Task: estimate the vdW-DF2 result for NMe3 adsorbed on bare Cu(111) (intact molecule, surface coverage 1.14 nm^-2) (remark: the same calculation in r2SCAN+rVV10 missed its lab check).
Answer: E_slab+ads − E_slab − E_ads,free -0.62 eV